Simulation summary

Mo₂NiRu₃ in P3m1, #156, (112̄0) slab, 8.1 Å film / HSE12s / density of states N(E) averaged over approximately E_F ± 0.2 eV 0.770 states/eV per atom
Fe3GeTe2 in P63/mmc, neutral Fe vacancy (11-fold site), 36-atom cell / PBEsol+DMFT / largest paramagnetic-state d-shell local moment at long times 1.987 Bohr magnetons / max. instantaneous d moment 2.439 Bohr magnetons
Ag₄In₅ in C2/m, #12, (100) slab, 10.0 Å film / HISS (remark: doubtful: it includes the strain energy of another functional's geometry) / surface energy per unit area 0.46 J/m^2
CN₂O₃Ti₆ in C2/m, #12, (100) slab, 6.4 Å film / HSE12 / electron work function 2.05 eV
tetragonal BaTiO3 in P4mm, W substituting for Ti, 1 in 8 / PBEsol (remark: doubtful) / net spin magnetization integrated over the cell 0.295 Bohr magnetons / maximum local spin moment 0.067 Bohr magnetons
GaMnRh₂ in Fm3̄m, #225 / LDA (VWN) / density of states N(E) averaged over approximately E_F ± 0.4 eV 0.634 states/eV per atom / spin polarisation near the Fermi level 76.73 % / maximum local spin moment 3.378 Bohr magnetons
AsIn₅Sb₄ in Imm2, #44 / PET-OMat-S+D3(BJ) (machine-learned potential) / formation energy -0.05 eV atom⁻¹
Rb2CaZn2S4 in C2/m, (010) surface, 7.9 Å film / N12-SX / calculated smallest direct gap 2.528 eV
L-LiO₈Ta₃ / vdW-DF-cx (remark: doubtful) / hole effective mass m_h* harmonically averaged over directions 2.048 m0
As₂Ba₂MnO₈ in P1̄, #2 / HSE06 / cell length a 5.389 Å / b lattice parameter 5.934 Å / unit-cell edge length c 7.165 Å
Ca4MgAg5 in P4/mmm, Sc substituting for Ca (8-fold site), 1 in 16 / r2SCAN / cell length a 3.590 Å / unit-cell edge length c 18.14 Å / mean distance between the dopant and its 8 nearest neighbours 2.944 Å / relative change in volume per atom -1.147 %
YAlCO in P63mc, N substituting for C, 1 in 8 / rev-vdW-DF2 (remark: doubtful: it includes the strain energy of another functional's geometry) / energy of substitution -1.38 eV
Ag₂Br₆Tc in R3̄, #148 / rVV10 / lowest zone-centre optic mode frequency (negative when imaginary) 27.59 1/cm
Mo₃Ru₄W in P6̄m2, #187 / HSE06 / density of states N(E) averaged over approximately E_F ± 0.2 eV 0.635 states/eV per atom
BaBrH₅O₃ in P4/nmm, #129, Te(Br), 1 in 4 / TASK / net spin magnetization integrated over the cell 0.998 Bohr magnetons / maximum local spin moment 0.492 Bohr magnetons
Cl₃CsGa in P1̄, #2, (010) slab, 6.6 Å film / PBEsol+D3(BJ) / electron affinity (EA) 1.97 eV
La2ZrRh4Sb3 in P-4m2, neutral Zr-on-Rh antisite (site 3 of 3), 30-atom cell / PBEsol / density of states N(E) averaged over approximately E_F ± 0.4 eV 0.770 states/eV per atom
AgPd₂Te₄ in Fd3̄m, #227 / r²SCAN+SOC / density of states N(E) averaged over approximately E_F ± 0.4 eV 0.569 states/eV per atom
FeCo5Ga4 in P4/mmm / PBEsol+DMFT / calculated band gap 0.00 eV
Cs2PdTeO6 in P-3m1 / PBEsol / calculated band gap 2.16 eV
Li2O in Fm-3m, (311) surface, 18.0 Å film / HSE06 / calculated smallest direct gap 4.209 eV
Ag₃InMg₄ in P4/mmm, #123, Cd(In), 1 in 4 / r²SCAN+SOC (remark: doubtful) / density of states N(E) averaged over approximately E_F ± 0.4 eV 0.243 states/eV per atom
InY₂Zn in P4/mmm, #123, (110) slab, 12.7 Å film / PBEsol / density of states N(E) averaged over approximately E_F ± 0.2 eV 0.978 states/eV per atom
IrSi in P2₁/c, #14 / optPBE-vdW / density of states N(E) averaged over approximately E_F ± 0.2 eV 0.114 states/eV per atom
ScZrRuCo in F-43m / BEEF-vdW (remark: doubtful: it includes the strain energy of another functional's geometry) / formation energy -0.51 eV atom⁻¹
VWTaC3 in P3m1, Cr substituting for V, 1 in 4 / r2SCAN (remark: doubtful: the cells may be in different spin or electronic states, so their differences needn't come from the stated change) / energy of substitution 1.13 eV
α-MoO₃ in Pnma, #62, Zr(Mo), 12.5% Zr / HSE12 / calculated ε(lowest unoccupied) − ε(highest occupied) 1.902 eV
C₂GeSi₁₃ in Cm, #8, V(Si)⁰ (site 8 of 10), 32-atom cell, from the pure elements / r2SCAN / formation energy 1.78 eV
Al₄RuSc₅ in P4/mmm, #123 / PBEsol / density of states N(E) averaged over approximately E_F ± 0.2 eV 0.386 states/eV per atom / modulus of rigidity (Hill average) 53.11 GPa / E_Hill 134.2 GPa / elastic constant C11 144.7 GPa / elastic constant C12 72.00 GPa / elastic constant C13 80.58 GPa
Cu₄IrNi in P4/mmm, #123, (101) slab, 10.1 Å film / PBEsol / calculated band gap 0.00 eV
Nb₄Ru₅Ta in P4/m, #83 / PET-OMAD-S (machine-learned potential) / formation energy -0.21 eV atom⁻¹
Mg₂SrZn₂ in I4/mmm, #139, (100) slab, 8.8 Å film / HSEsol (remark: doubtful: it includes the strain energy of another functional's geometry) / surface energy per unit area 0.81 J/m^2